Calculated properties

When BiHf5N4 [C2/m, #12] is calculated with r2SCAN meta-GGA, the average distance from the Bi site to its 6 nearest neighbors is 3.135 Å. We ran r2SCAN meta-GGA on ordered Sc3Bi2Se0.5S0.5 [C2, #5] and found that its average distance from the Bi site to its 6 nearest neighbors is 2.959 Å. When Na2BiFeO4 [P2/m, #10] is calculated with r2SCAN meta-GGA, the average distance from the Bi site to its 6 nearest neighbors is 2.339 Å. We ran r2SCAN meta-GGA on Pb4BiSbBr2 [P2/m, #10] and found that its average distance from the Bi site to its 6 nearest neighbors is 3.181 Å. When Ag2BiF8 [C2/m] is calculated with rev-vdW-DF2, the average distance from the Bi site to its 6 nearest neighbors is 2.244 Å. When Ba2LuBiAu2Te6 [C2/m, #12] is calculated with DFT (PBEsol), the average distance from the Bi site to its 6 nearest neighbors is 3.113 Å. When BiHfZr2N4 [P2/m, #10] is calculated with DFT (PBEsol), the average distance from the Bi site to its 6 nearest neighbors is 2.476 Å. We ran r2SCAN+D3(BJ) on Bi2TeSe2 [C2/m] and found that its average distance from the Bi site to its 6 nearest neighbors is 3.017 Å.